First-principles data

Compound; Symmetry; Theory; Remark; Ge3Si3N8–Hf3Si3N8 mixing energy (Pm endmembers as reference) [meV atom⁻¹]
Hf2GeSi3N8; Pm; DFT-PBE; doubtful: it includes the strain energy of another functional's geometry; -12.36
HfGe2Si3N8; Pm, no. 6; DFT-PBE; doubtful: it includes the strain energy of another functional's geometry; 44.11